Calculated properties

At the r2SCAN with HSE06's shift level, Se-Ge-Si glass (30 at.% Ge and 28 at.% Si, balance Se) (remark: a learned potential made the glass) shows a refractive index at 1550 nm of 3.224.
According to r2SCAN with HSE06's shift, Te-Sb-S-Ge glass (16 at.% Sb, 7 at.% S and 6 at.% Ge, balance Te) (remark: a learned potential made the glass) has a refractive index at 1550 nm of 4.749.
According to r2SCAN+rVV10, amorphous Hf77Al15Zr8 oxide (remark: a learned potential made the glass) has a density of 8.510 g/cm³, a Young's modulus of 143 GPa, a mean coordination of the cations of 6.19, a mean bond length of 2.070 Å and a formation energy of -3.65 eV/atom.
According to DFT (r2SCAN), amorphous Si70Zr16Sr14 oxynitride with 61% N (remark: a learned potential made the glass) has a static dielectric constant of 10.5.
According to r2SCAN+rVV10, tantalum aluminum hafnium oxide glass (Al/(Ta+Al+Hf) = 0.39, Hf/(Ta+Al+Hf) = 0.19) (remark: a learned potential made the glass) has a density of 6.767 g/cm³, a Young's modulus of 119 GPa, a mean coordination of the cations of 5.38, a mean bond length of 1.947 Å and a formation energy of -3.21 eV/atom.
According to r2SCAN with HSE06's shift, tin indium silicon oxide glass (In/(Sn+In+Si) = 0.39, Si/(Sn+In+Si) = 0.05) (remark: a learned potential made the glass) has a refractive index at 633 nm of 2.066.
At the r2SCAN with HSE06's shift level, amorphous Sb48Ga8Te44 (remark: a learned potential made the glass) shows a refractive index at 1550 nm of 5.267.
At the r2SCAN with HSE06's shift level, amorphous In68Zn32 oxide (remark: a learned potential made the glass) shows a refractive index at 633 nm of 2.158.
According to hybrid DFT (HSE06), silicon tantalum oxide glass (Ta/(Si+Ta) = 0.39) (remark: a learned potential made the glass) has a computed gap with tail states of 5.31 eV.
At the DFT (r2SCAN) level, germanium titanium niobium aluminum oxide glass (Ti/(Ge+Ti+Nb+Al) = 0.27, Nb/(Ge+Ti+Nb+Al) = 0.26, Al/(Ge+Ti+Nb+Al) = 0.06) (remark: a learned potential made the glass) shows a static dielectric constant of 12.0.
According to r2SCAN+rVV10, Se-Si glass (45 at.% Si, balance Se) (remark: a learned potential made the glass) has a density of 3.174 g/cm³, a Young's modulus of 23.5 GPa, a mean coordination of 2.90, a mean bond length of 2.312 Å and a formation energy of -0.287 eV/atom.
At the DFT (r2SCAN) level, amorphous Si39Sr36Al15Sc10 oxide (remark: a learned potential made the glass) shows a formation energy of -3.202 eV/atom.